DFT results

We ran r²SCAN+D3(BJ) on monoclinic H4SnP2F2 (space group C2/m, No. 12) ((001) in-plane biaxial strain of -3%, no out-of-plane cell relaxation) and found that its energy relative to the unstrained cell is 6.895 meV/atom and its mean in-plane stress, positive in tension is -2.827 GPa.
When rhombohedral Sb2Se2Te (space group R-3m, No. 166) (under 3 GPa pressure) is calculated with r²SCAN+D3(BJ), the change in volume is -6.504 %.
When monoclinic CdHg3Te2Se2 (space group C2, No. 5) is calculated with DFT-LDA (remark: doubtful: it includes the strain energy of another functional's geometry), the energy of mixing from CdHg3Se4 and CdHg3Te4 in the I-42m structure is 5.791 meV/atom.
We ran DFT (PBEsol) on trigonal YLiSe2 (space group P-3m1, No. 164) and found that its lowest optical phonon at the zone centre (negative if imaginary) is 123.9 cm⁻¹, its mean electronic relative permittivity is 7.431, its mean lattice thermal conductivity at 300 K is 2.806 W/(m K), its lattice thermal conductivity across the c axis at 300 K is 3.475 W/(m K), its long-wavelength refractive index (mean over directions) is 2.726 and its birefringence (extraordinary less ordinary index) is -0.280.
When tetragonal CsRbMg2P2 (space group P4mm, No. 99) is calculated with DFT (PBEsol), the energy of formation is -0.6 eV/atom.
When Re2S3Te (space group Pm) is calculated with rev-vdW-DF2, the density of states within about 0.2 eV of the Fermi level is 0.299 states/eV per atom.
We ran HISS on orthorhombic Ti2Rh2Co3Ni (space group Fmmm, No. 69) (uniaxially strained by +2.4% along [001], zero transverse strain) and found that its calculated band gap is 0.0 eV.
When rhombohedral Cd4ZnS3Se2 (space group R3m, No. 160) is calculated with Stillinger-Weber (force field) (remark: without LO-TO splitting), the top optical phonon is 421 cm-1.
We ran DFT (PBEsol) on wurtzite zinc oxide (space group P63mc, No. 186) ([1-100] axis strained uniaxially by +0.5%) and found that its energy relative to the unstrained cell is 0.106 meV/atom and its uniaxial stress, positive in tension is 0.579 GPa.
When wurtzite gallium phosphide (space group P63mc, No. 186) is calculated with CAM-B3LYP (remark: doubtful: it includes the strain energy of another functional's geometry), the energy relative to the zinc blende structure is 26.82 meV/atom.
We ran SevenNet-l3i5 (machine-learned potential) on CrGe2 (space group P6222) and found that its shear modulus (Hill average) is 48.23 GPa, its Young's modulus (Hill average) is 128.8 GPa, its elastic constant C11 is 175.1 GPa, its elastic constant C12 is 91.37 GPa, its elastic constant C13 is 102.9 GPa and its elastic constant C33 is 248.3 GPa.
When monoclinic SnGe6S3Te4 (space group Cm, No. 8) is calculated with DFT-LDA, the volume is 24 Å³/atom.